Simulation summary

Within PET-MAD-S 1.6 (machine-learned potential), ScHf2N3 in P-3m1 (remark: without LO-TO splitting) is found to have a highest-frequency Γ mode without LO–TO splitting of 518 1/cm.

WPd2Ag in P4/mmm, tetragonal (biaxial ε∥ = -0.75%, (001) plane) was studied in TPSS, where its DOS near EF (about ±0.2 eV) equals 0.495 states/eV per atom and its mean Fermi speed equals 5.430 10⁵ m/s.

A15 Ta3Au (biaxial ε∥ = -0.5%, (001) plane) was studied in TM, where its DOS near EF (about ±0.2 eV) equals 1.466 states/eV per atom, its ΔE vs. the undeformed cell equals 1.335 meV/atom and its half-trace of the in-plane stress tensor (compression negative) equals -2.397 GPa.

Within HSE06, BaSc2Te4 in Cccm, orthorhombic (in the BaIn2Te4 lattice) is found to have an average distance from each atom to its closest neighbor of 2.899 Å and a mean distance between the scandium site and the 4 closest atoms of 2.790 Å.

Cu2TlAlSe2S2 in P1, triclinic was studied in r²SCAN, where its maximum zone-centre phonon frequency ω_max of the modelled cell equals 411.7 1/cm and its alloy formation enthalpy from the I-4 parent compounds Cu2TlAlSe4 and Cu2TlAlS4 equals 2.093 meV/atom.

TiCoGe in P-62m (-1.2% uniaxial strain along [11-20]) was studied in r²SCAN, where its calculated band-gap energy equals 0.0 eV.

Within MS2, Hf2InAlC in P4/mmm, tetragonal (remark: doubtful: it includes the strain energy of another functional's geometry) is found to have a formation energy from the elements of -0.3 eV atom⁻¹.

Within r²SCAN, Sc6YGaO12 in R-3, rhombohedral (remark: without LO-TO splitting) is found to have a highest-frequency Γ mode without LO–TO splitting of 652 1/cm.

Within SevenNet-0 (machine-learned potential), Ag2LiGaF6 in Fm-3m, cubic is found to have a frequency of the lowest Γ-point optical mode (negative values denote imaginary frequencies) of -101.5 1/cm.

In4PAs2Sb in P-4m2, tetragonal was studied in r2SCAN+D3(BJ), where its volume equals 29 Å³/atom.

Within PET-OMAD-S (machine-learned potential), Nb5W3 in P4/mmm, tetragonal is found to have a G_Hill of 54.06 GPa, a Young's modulus (Voigt–Reuss–Hill average) of 148.3 GPa, a stiffness matrix element C11 of 279.8 GPa, a stiffness matrix element C12 of 153.7 GPa, a stiffness matrix element C13 of 148.9 GPa and a stiffness matrix element C33 of 275.0 GPa.

Within MACE-MPA-0 (machine-learned potential), Ag3NiAl4 in P4/mmm is found to have a bulk elastic modulus of 89 GPa.